Relaxed structures from a DFT study of N on O's site next to Si on Hf's site in HfSiO4 (I41/amd)

They can include metastable forms, forms that only their symmetry keeps from distorting, and reference structures, such as a clean host or a free molecule. Many lattices were held, and may come from another functional. Learned potentials proposed many of the starting structures, and made any amorphous part.

A supercell with the defect (15 Hf, 1 N, 63 O and 17 Si atoms, net moment 1 μB), relaxed in r2SCAN:
96
Lattice="-6.5812 -6.5812 -5.9708 -6.5812 6.5812 5.9708 -6.5812 6.5812 -5.9708" pbc="T T T"
O -13.161 0.432 -10.642
Si -13.161 1.67 -9.569
O -14.384 1.683 -8.548
O -11.939 1.684 -8.548
Hf -9.862 1.651 -8.205
O -9.848 -2.863 -7.799
O -9.872 -0.431 -7.795
O -16.466 3.728 -7.795
O -9.857 3.729 -7.796
O -13.163 3.736 -7.117
Si -9.869 -1.651 -6.72
Si -16.461 4.95 -6.724
Si -9.863 4.951 -6.724
Hf -13.162 1.66 -6.646
O -11.062 1.649 -6.284
O -8.637 1.652 -6.337
O -17.688 4.98 -5.656
O -8.635 4.981 -5.657
O -11.085 -1.653 -5.637
O -8.659 -1.648 -5.642
O -15.252 4.949 -5.636
O -11.072 4.949 -5.637
Hf -6.581 -1.672 -5.267
Si -9.832 1.65 -5.234
Hf -13.162 4.929 -5.22
Hf -6.581 4.887 -5.185
O -6.58 -3.825 -4.823
O -13.162 0.445 -4.831
O -6.581 0.413 -4.823
O -6.58 2.829 -4.826
O -13.162 2.871 -4.831
O -13.162 7.033 -4.841
O -9.781 0.425 -4.175
O -9.776 2.881 -4.18
O -16.53 7.017 -4.141
O -9.794 7.016 -4.141
Si -13.162 8.242 -3.756
Hf -9.861 -1.64 -3.739
Si -6.581 1.617 -3.729
Si -13.162 1.66 -3.716
Hf -16.443 4.938 -3.728
Hf -9.88 4.938 -3.728
O -7.789 -1.682 -3.325
O -5.371 -1.682 -3.325
O -14.37 4.916 -3.316
O -11.953 4.916 -3.316
O -7.795 4.919 -3.307
O -5.366 4.918 -3.306
O -14.487 1.661 -2.841
O -11.837 1.66 -2.84
O -14.375 8.245 -2.679
O -11.949 8.245 -2.679
O -7.787 1.641 -2.635
O -5.375 1.642 -2.635
Hf -9.916 1.65 -2.296
Hf -3.246 1.65 -2.297
Si -6.581 -1.646 -2.242
Si -13.162 4.855 -2.213
Si -6.581 4.929 -2.228
Hf -9.88 8.232 -2.234
O -9.882 -0.423 -1.837
O -3.279 -0.423 -1.838
O -9.894 3.718 -1.828
O -9.871 6.15 -1.823
O -6.581 -0.422 -1.173
O -6.582 3.718 -1.152
O -13.162 6.132 -1.178
O -6.581 6.155 -1.164
O -13.162 10.407 -1.157
O -13.162 3.675 -1.104
Hf -6.581 1.649 -0.752
Hf -13.162 8.221 -0.778
Si -9.873 4.929 -0.749
O -8.822 1.649 -0.354
O -4.338 1.648 -0.354
O -11.105 8.233 -0.366
O -11.373 1.585 -0.258
O -1.787 1.585 -0.256
O -8.68 8.23 -0.314
Si -13.162 1.436 -0.158
O -11.084 4.932 0.329
O -8.658 4.928 0.334
Si -10.029 1.638 0.735
Si -3.131 1.638 0.735
Hf -6.581 4.97 0.749
Si -9.91 8.232 0.737
O -6.58 2.873 1.14
O -9.957 2.858 1.812
O -3.204 2.858 1.812
O -9.962 7.007 1.796
O -9.967 9.462 1.79
Hf -9.881 4.942 2.232
O -7.797 5.005 2.672
O -5.364 5.005 2.672
Si -6.58 5.065 3.748
N -6.581 6.407 4.904

A supercell with the defect (29 Hf, 1 N, 119 O and 31 Si atoms, net moment 1 μB), relaxed in PBEsol:
180
Lattice="9.8718 3.2906 8.9562 3.2906 -9.8718 -8.9562 -3.2906 9.8718 -8.9562" pbc="T T T"
O 0 0.429 -16.828
Si -0.001 1.639 -15.709
O 1.22 -1.545 -15.264
O 1.316 1.651 -14.802
Hf 3.228 1.649 -14.234
O 3.273 -0.415 -13.783
O -0.001 3.455 -13.031
Si 3.29 -1.627 -12.692
O 2.095 -4.904 -12.294
O 4.342 1.641 -12.293
Si -0.001 1.636 -12.221
O 1.82 1.641 -12.235
O 2.068 -1.605 -11.606
O 4.5 -1.639 -11.597
Si 3.316 -4.921 -11.206
Si 3.129 1.64 -11.198
Hf -0.006 4.905 -11.187
O 6.541 0.432 -10.806
O -0.002 2.809 -10.761
O 6.537 2.86 -10.802
O 0 0.484 -10.71
O 3.3 -6.144 -10.129
O 3.297 -3.709 -10.115
O 3.202 0.429 -10.098
O 3.203 2.853 -10.105
Hf 3.29 -8.227 -9.709
Hf 3.291 -1.648 -9.694
Si 6.559 1.644 -9.712
Hf 3.283 4.93 -9.705
Si -0.002 1.662 -9.582
O 5.364 -1.65 -9.298
O 1.217 -1.636 -9.282
O -1.215 4.921 -9.287
O 1.207 4.916 -9.29
O 5.351 4.94 -9.331
O 5.375 -4.93 -8.621
O 5.346 1.626 -8.624
O 7.783 1.636 -8.629
O -1.215 8.203 -8.623
O 1.218 1.668 -8.534
Hf 3.293 -4.97 -8.209
Si 6.579 -1.648 -8.207
Hf 3.297 1.637 -8.189
Si -0.002 4.935 -8.193
Si 6.557 4.936 -8.229
O 3.291 -7.024 -7.874
O 3.289 -2.892 -7.795
O 3.295 -0.45 -7.788
O 3.312 3.713 -7.799
O 3.3 6.146 -7.804
O 6.503 3.706 -7.162
O 6.501 6.163 -7.159
O 6.58 -2.863 -7.117
O 6.577 -0.431 -7.118
O 0 3.727 -7.093
O 0.005 6.157 -7.114
Hf 6.568 -4.945 -6.716
Si 3.285 -1.679 -6.71
Hf -0.002 1.65 -6.653
Hf 6.586 1.651 -6.723
Si 3.314 4.932 -6.709
Hf 0.001 8.238 -6.724
O 2.078 -5.068 -6.292
O 4.498 -5.063 -6.294
O 2.084 1.633 -6.281
O 4.515 1.624 -6.306
O 8.657 1.739 -6.311
O 2.077 8.221 -6.317
O 4.509 8.23 -6.316
O 8.553 4.941 -5.847
O 2.071 -1.689 -5.616
O 4.498 -1.693 -5.614
O 8.663 -1.6 -5.617
O 2.099 4.928 -5.618
O 4.524 4.93 -5.61
Hf 6.642 4.936 -5.278
Si 3.288 -5.175 -5.186
Hf 6.581 -1.647 -5.221
Si 3.308 1.616 -5.207
Si 9.874 1.849 -5.218
Hf 0.024 4.951 -5.215
Si 3.293 8.225 -5.228
O 6.558 -6.16 -4.824
O 6.57 -3.725 -4.82
O -0.003 0.425 -4.799
O 6.588 0.432 -4.821
O 0.001 2.866 -4.799
O 6.608 2.868 -4.831
O 0.006 7.026 -4.821
O 6.593 6.996 -4.821
O 3.285 -3.903 -4.131
O 9.86 -3.682 -4.13
O 3.302 0.388 -4.13
O 9.875 0.604 -4.137
O 3.323 2.839 -4.124
N 9.872 3.199 -4.077
O 3.309 7.008 -4.136
O 3.272 9.442 -4.137
Si 6.565 -4.945 -3.736
Hf 3.282 -1.711 -3.746
Hf 9.882 -1.585 -3.744
Si 0 1.645 -3.714
Si 6.595 1.655 -3.741
Hf 3.357 4.926 -3.726
Si 6.582 8.21 -3.732
O 1.197 -1.679 -3.339
O 5.363 -1.667 -3.33
O 7.801 -1.626 -3.332
O 1.252 4.945 -3.331
O 5.527 4.932 -3.336
O 8.05 4.935 -3.279
O 7.817 1.685 -2.654
O 5.353 -4.959 -2.641
O 7.78 -4.935 -2.649
O 1.225 1.642 -2.643
O 5.385 1.646 -2.649
O 5.366 8.221 -2.642
O 7.796 8.2 -2.638
Hf 9.859 -4.915 -2.24
Si 6.583 -1.645 -2.242
Hf 3.303 1.623 -2.241
Hf 9.877 1.685 -2.22
Si 6.74 4.939 -2.243
Hf 3.289 8.225 -2.246
O 3.282 -2.892 -1.855
O 3.287 -0.463 -1.853
O 9.884 -0.402 -1.859
O 9.879 -2.83 -1.848
O 3.33 3.72 -1.843
O 3.325 6.146 -1.848
O 6.58 -2.862 -1.155
O 6.588 -0.423 -1.159
O 6.57 10.292 -1.16
O 6.671 3.729 -1.145
O 6.663 6.152 -1.146
Si 3.29 -1.672 -0.758
Si 9.877 -1.618 -0.757
Si 3.307 4.935 -0.752
Hf 6.588 1.654 -0.747
Hf 6.579 8.228 -0.741
O 11.069 -4.934 -0.355
O 2.094 1.64 -0.356
O 4.521 1.641 -0.375
O 8.661 1.658 -0.329
O 4.504 8.229 -0.343
O 4.511 -1.675 0.324
O 8.656 -1.613 0.326
O 11.09 -1.621 0.34
O 4.522 4.954 0.334
O 8.65 4.964 0.422
Hf 6.585 -1.645 0.743
Si 3.315 1.645 0.727
Hf 6.578 11.543 0.729
Si 9.873 1.647 0.765
Hf 6.57 4.946 0.768
O 6.569 0.436 1.151
O 6.56 2.868 1.158
O 6.573 7.03 1.167
O 6.585 9.468 1.154
O 3.368 0.418 1.796
O 9.871 0.428 1.847
O 3.37 2.873 1.795
O 9.87 2.863 1.855
Hf 9.88 -1.657 2.238
Si 6.557 1.649 2.247
Si 6.586 8.259 2.245
O 7.785 4.945 2.675
O 5.352 4.956 2.652
O 5.346 1.65 3.346
O 7.773 1.651 3.337
O 7.8 8.27 3.339
Hf 9.848 1.631 3.739
Si 6.56 4.962 3.749
O 9.869 -0.445 4.136
O 6.548 3.739 4.832
Hf 6.512 1.653 5.228
O 8.618 1.635 5.622
O 8.647 4.939 6.314
Si 9.845 1.63 6.702
O 9.862 2.853 7.778

A supercell with the defect (29 Hf, 1 N, 119 O and 31 Si atoms, net moment 1 μB), relaxed in RPBE:
180
Lattice="9.8718 3.2906 8.9562 3.2906 -9.8718 -8.9562 -3.2906 9.8718 -8.9562" pbc="T T T"
O 0 0.426 -16.817
Si -0.001 1.639 -15.705
O 1.224 -1.54 -15.25
O 1.315 1.651 -14.803
Hf 3.227 1.649 -14.232
O 3.275 -0.411 -13.772
O -0.001 3.433 -13.045
Si 3.291 -1.627 -12.692
O 2.092 -4.904 -12.283
O 4.347 1.641 -12.281
Si -0.001 1.644 -12.227
O 1.817 1.642 -12.232
O 2.064 -1.606 -11.617
O 4.504 -1.638 -11.607
Si 3.318 -4.921 -11.206
Si 3.127 1.64 -11.201
Hf -0.006 4.906 -11.185
O 6.538 0.429 -10.796
O -0.002 2.812 -10.757
O 6.535 2.864 -10.792
O -0.001 0.482 -10.707
O 3.3 -6.148 -10.14
O 3.298 -3.706 -10.125
O 3.199 0.425 -10.11
O 3.201 2.857 -10.117
Hf 3.29 -8.227 -9.708
Hf 3.291 -1.649 -9.695
Si 6.558 1.645 -9.712
Hf 3.284 4.929 -9.705
Si -0.002 1.661 -9.587
O 5.36 -1.652 -9.288
O 1.221 -1.636 -9.272
O -1.218 4.921 -9.276
O 1.211 4.916 -9.28
O 5.348 4.941 -9.322
O 5.373 -4.929 -8.631
O 5.341 1.625 -8.635
O 7.786 1.635 -8.638
O -1.219 8.202 -8.632
O 1.221 1.669 -8.547
Hf 3.294 -4.971 -8.208
Si 6.579 -1.648 -8.207
Hf 3.297 1.636 -8.189
Si -0.001 4.935 -8.192
Si 6.557 4.936 -8.229
O 3.291 -7.022 -7.864
O 3.288 -2.899 -7.784
O 3.296 -0.449 -7.777
O 3.313 3.709 -7.789
O 3.301 6.149 -7.793
O 6.501 3.702 -7.173
O 6.499 6.167 -7.17
O 6.582 -2.867 -7.127
O 6.575 -0.428 -7.128
O -0.001 3.724 -7.103
O 0.005 6.161 -7.124
Hf 6.567 -4.945 -6.715
Si 3.285 -1.683 -6.709
Hf -0.002 1.65 -6.653
Hf 6.586 1.651 -6.723
Si 3.315 4.931 -6.709
Hf 0.001 8.238 -6.723
O 2.074 -5.074 -6.28
O 4.502 -5.069 -6.281
O 2.08 1.632 -6.271
O 4.519 1.622 -6.295
O 8.653 1.743 -6.297
O 2.073 8.22 -6.306
O 4.513 8.232 -6.306
O 8.555 4.941 -5.848
O 2.067 -1.694 -5.626
O 4.501 -1.7 -5.624
O 8.66 -1.594 -5.627
O 2.095 4.926 -5.628
O 4.528 4.928 -5.619
Hf 6.644 4.936 -5.276
Si 3.287 -5.186 -5.184
Hf 6.581 -1.647 -5.221
Si 3.308 1.614 -5.207
Si 9.874 1.854 -5.216
Hf 0.025 4.951 -5.214
Si 3.293 8.225 -5.228
O 6.561 -6.164 -4.812
O 6.568 -3.721 -4.81
O -0.002 0.421 -4.789
O 6.589 0.428 -4.811
O 0.001 2.869 -4.788
O 6.607 2.872 -4.82
O 0.006 7.023 -4.811
O 6.589 6.992 -4.809
O 3.285 -3.907 -4.14
O 9.861 -3.675 -4.14
O 3.302 0.381 -4.141
O 9.876 0.603 -4.147
O 3.323 2.841 -4.134
N 9.872 3.212 -4.089
O 3.309 7.004 -4.146
O 3.272 9.446 -4.147
Si 6.566 -4.944 -3.735
Hf 3.281 -1.717 -3.747
Hf 9.883 -1.579 -3.744
Si 0 1.645 -3.714
Si 6.595 1.655 -3.741
Hf 3.361 4.925 -3.726
Si 6.582 8.21 -3.732
O 1.2 -1.679 -3.328
O 5.358 -1.668 -3.319
O 7.805 -1.626 -3.321
O 1.258 4.945 -3.32
O 5.523 4.931 -3.325
O 8.053 4.937 -3.277
O 5.348 -4.96 -2.652
O 7.784 -4.934 -2.659
O 1.229 1.642 -2.653
O 5.381 1.646 -2.659
O 7.821 1.684 -2.665
O 5.363 8.222 -2.651
O 7.8 8.199 -2.649
Hf 9.86 -4.913 -2.241
Si 6.583 -1.645 -2.242
Hf 3.303 1.621 -2.241
Hf 9.877 1.688 -2.223
Si 6.743 4.939 -2.245
Hf 3.29 8.225 -2.246
O 3.281 -2.896 -1.844
O 9.881 -2.832 -1.838
O 3.286 -0.46 -1.842
O 9.885 -0.397 -1.849
O 3.332 3.715 -1.833
O 3.328 6.15 -1.838
O 6.581 -2.867 -1.165
O 6.588 -0.419 -1.17
O 6.674 3.725 -1.157
O 6.664 6.156 -1.158
O 6.57 10.288 -1.17
Si 3.289 -1.671 -0.758
Si 9.878 -1.616 -0.757
Si 3.308 4.935 -0.752
Hf 6.589 1.654 -0.748
Hf 6.579 8.228 -0.741
O 4.524 1.64 -0.366
O 11.073 -4.934 -0.344
O 2.09 1.64 -0.345
O 8.657 1.659 -0.319
O 4.508 8.231 -0.332
O 4.515 -1.677 0.313
O 8.653 -1.61 0.315
O 11.094 -1.619 0.331
O 4.527 4.955 0.322
O 8.648 4.964 0.409
Hf 6.585 -1.645 0.744
Si 3.315 1.645 0.727
Hf 6.577 11.543 0.73
Si 9.873 1.648 0.764
Hf 6.57 4.946 0.767
O 6.568 0.433 1.162
O 6.559 2.872 1.167
O 6.573 7.028 1.178
O 6.586 9.474 1.166
O 3.37 0.414 1.786
O 9.871 0.425 1.836
O 3.372 2.877 1.785
O 9.871 2.868 1.844
Hf 9.881 -1.657 2.239
Si 6.556 1.65 2.247
Si 6.586 8.261 2.246
O 7.789 4.945 2.685
O 5.348 4.958 2.662
O 5.343 1.651 3.337
O 7.776 1.653 3.326
O 7.804 8.274 3.329
Hf 9.846 1.632 3.74
Si 6.56 4.964 3.75
O 9.871 -0.441 4.146
O 6.548 3.737 4.822
Hf 6.508 1.654 5.229
O 8.613 1.634 5.633
O 8.644 4.938 6.304
Si 9.844 1.63 6.702
O 9.862 2.856 7.768
